DFT results

amorphous multicomponent oxide with In, Ga and Zn cations in a mole ratio of 4:2:3, O atom (bonded to 3 In; 2.86 Å from the defect) at an O vacancy (charge +2; the missing O was bonded to 3 In; nearest metals In at 2.3 Å, In at 2.4 Å, In at 2.7 Å, Ga at 3.0 Å and Zn at 3.1 Å) | r2SCAN (remark: such values missed their lab check; a learned potential made the glass; includes a lasting rearrangement of the glass) | quadrupole coupling C_Q of ¹⁷O 5.34 MHz | field-gradient asymmetry η 0.38
gaseous VBr2 | PBE0-D3(BJ) | energy of the broken-symmetry doublet relative to the quartet 79.9 kJ/mol
gaseous GaMe2(iBu), name: isobutyldimethylgallium | binary-encounter-Bethe (BEB) theory on Hartree-Fock orbitals with an ωB97M-V threshold (remark: not checked against measurements) | total electron-impact ionization cross section at 10 eV 0.154 Å² | total electron-impact ionization cross section at 12 eV 0.675 Å² | total electron-impact ionization cross section at 15 eV 2.24 Å² | total electron-impact ionization cross section at 20 eV 6.78 Å² | total electron-impact ionization cross section at 30 eV 13.2 Å² | total electron-impact ionization cross section at 50 eV 18.6 Å²
B2* → 2 B* on Co/Si-terminated CoSi(100) | harmonic transition-state theory on rev-vdW-DF2 (remark: this method missed its lab check on barriers; the saddle has no imaginary mode on a rigid slab; a lower path, on which other bonds change too, may exist; the barrier may be far too high, as the path may not begin at the reactant's lowest pose) | log10 of the backward rate constant in s⁻¹ (300 °C, per site at unit coverages) 11.3